Calculated properties

TS for W-O bond breaking by H2O in the WO2(OH)-OWO2OH cluster model of WO3, in water, 6 further explicit waters, in pure water, hydrolysis; at this point: W-O breaks by ωB97M-V/SMD//B3LYP-D4 → central W atomic charge (IAO) 2.10 e, IAO partial charge of the leaving oxygen atom -0.80 e